Calculated properties

- Hf3W2 (R-3m, No. 166): r2SCAN+SOC formation energy 0.07 eV per atom
- YNiP2 (I-4m2, No. 119): r2SCAN+rVV10 formation energy -1.18 eV per atom
- ZrSiP2 (Pm, No. 6): r2SCAN meta-GGA formation energy -0.84 eV per atom
- TiMn2O6 (P-31m, No. 162): r2SCAN meta-GGA (remark: not the ground state) formation energy -2.42 eV per atom